DFT results

At the r2SCAN level, orthorhombic La3Rh in Pnma shows a logarithmic volume derivative of the magnetic moment of 2.96 and a hydrostatic bulk modulus of 34.5 GPa.